DFT results

The reaction O-Fe(C5H5)* + H2O + H2O → O-Fe(OH)* + CpH + H2O (co-reactant's ligand exchange; following O-H* + FeCp2 → O-Fe(C5H5)* + CpH; the grafted Fe is bonded to one O and one OH of the surface) on OH-terminated α-cristobalite SiO₂(101), 4.9 single SiOH/nm² (surface supercell of 1.63 nm²) was studied in rev-vdW-DF2//r²SCAN+rVV10 (remark: not checked against measurements), where its co-adsorption energy of both molecules before reaction, negative if bound equals -1.34 eV, its energy of reaction between isolated reactants and isolated products equals 0.26 eV, its reaction energy to the adsorbed product state, referenced to the separated reactants, before desorption equals -1.61 eV and its energy cost of releasing both volatile products from the surface into the gas phase equals 1.86 eV.